TaNbO$_5$ (Cc, #9), neutral $\mathrm{Va_{O}}$ (site 5 of 5), 28-atom supercell | EV93 | M$_{tot}$ per cell: 0.001 μ_B | largest on-site spin moment: 0.670 μ_B
Zr$_3$Mn$_8$Ga (P3m1, #156), neutral $\mathrm{Va_{Zr}}$ (next to 1 Ga, 12 Mn and 3 Zr), 36-atom supercell | PBEsol (remark: doubtful) | M$_{tot}$ per cell: 1.449 μ_B | largest on-site spin moment: 0.887 μ_B
strontium aluminum niobate (Fm$\bar{3}$m, #225), $\mathrm{P_{O}}$, 1/24 substitution | PBEsol | M$_{tot}$ per cell: 1 μ_B | largest on-site spin moment: 0.314 μ_B
Mg2Ga2S5 (P-3m1), neutral Ga vacancy, 36-atom cell | r2SCAN+D3(BJ) | M$_{tot}$ per cell: 3 μ_B
laitakarite (Bi$_4$Se$_3$), $\mathrm{W_{Bi}}$ (3-fold site), 1/16 substitution | Hartree-Fock | M$_{tot}$ per cell: 3 μ_B | largest on-site spin moment: 2.815 μ_B
HfSn$_4$SSe$_9$, $\mathrm{Cl_{Se}}$ (site 2 of 9) in a sheet, 1/18 substitution | mBEEF (remark: doubtful) | M$_{tot}$ per cell: 0.333 μ_B | largest on-site spin moment: 0.036 μ_B
Zn$_4$S$_2$SeTe (I$\bar{4}$, #82), $\mathrm{As_{Se}}$, 1/5 substitution | LDA (remark: doubtful: the moment doesn't fit the electron count, so bands are partly filled on this k-mesh) | M$_{tot}$ per cell: 0.856 μ_B | largest on-site spin moment: 0.144 μ_B
Y2Sc3In3N8 (Cmm2), neutral Sc vacancy (site 1 of 2), 32-atom cell | LDA (remark: doubtful: the moment doesn't fit the electron count, so bands are partly filled on this k-mesh) | M$_{tot}$ per cell: 1.51 μ_B | largest on-site spin moment: 0.326 μ_B
Mn$_2$CoAl (F$\bar{4}$3m, #216), $\mathrm{W_{Co}}$, W doping level: 25% | PBEsol+SOC (remark: doubtful: the moment doesn't fit the electron count, so bands are partly filled on this k-mesh) | M$_{tot}$ per cell: 24.26 μ_B | largest on-site spin moment: 3.003 μ_B | maximum absolute local orbital moment: 0.075 μ_B
Cs$_2$SbSnH (P$\bar{1}$, #2), $\mathrm{Si_{Sb}}$, 1/6 substitution | r²SCAN | M$_{tot}$ per cell: 1 μ_B | largest on-site spin moment: 0.179 μ_B
Na$_4$AuCoO$_5$ (Cmcm, #63), neutral $\mathrm{Va_{Au}}$, 44-atom supercell | PBEsol | M$_{tot}$ per cell: 15 μ_B | largest on-site spin moment: 2.643 μ_B
orthorhombic SiSe2 (Ibam), V substituting for Si, 1 in 12 | r2SCAN+D3(BJ)-ATM | M$_{tot}$ per cell: 1 μ_B | largest on-site spin moment: 1.109 μ_B
Hf$_2$Zr$_2$S$_5$Se$_3$ (P3m1, #156), $\mathrm{P_{S}}$ (site 5 of 5), 1/15 substitution | MS-PBEl (remark: doubtful) | M$_{tot}$ per cell: 0.994 μ_B | largest on-site spin moment: 0.224 μ_B
yttrium oxytungstate (P4$_2$/mnm, #136), $\mathrm{Ca_{Y}}$, 1/8 substitution | MS2 (remark: doubtful: the k-mesh, or the interpolation on it, may be too coarse) | M$_{tot}$ per cell: 0.922 μ_B | largest on-site spin moment: 0.064 μ_B
Mg$_5$NiO$_6$ (C2/m, #12), neutral $\mathrm{H_{i}}$, 36-atom supercell | mBJ | M$_{tot}$ per cell: 5 μ_B | largest on-site spin moment: 1.774 μ_B
Cs2HfBrI5 (I4mm), neutral H interstitial, 36-atom cell | DD-r2SCANH (remark: doubtful) | M$_{tot}$ per cell: 1 μ_B